Task: estimate the RPBE//rev-vdW-DF2 result for the *Ta(CH₃O)₂(NH) + *H → *Ta(CH₃O)(NH) + *CH₃OH step over N-terminated ε-phase TaN(10-11) (remark: this method puts whole depositions too far uphill).
Answer: reaction energy relative to isolated adsorbed species, without coadsorbate interactions 1.58 eV